With r²SCAN+rVV10, we obtain for the reaction O-Co(C5H5)* + H2 → O-CoH* + CpH (co-reactant's ligand exchange; following O-H* + CoCp2 → O-Co(C5H5)* + CpH; the grafted Co is bonded to one O and one OH of the surface) on α-cristobalite SiO2(101) with 4.9 single silanols per nm² (1.63 nm² cell) (remark: the reference surface isn't in its lowest form) a d(Co-H) of the new bond, product of 1.58 Å.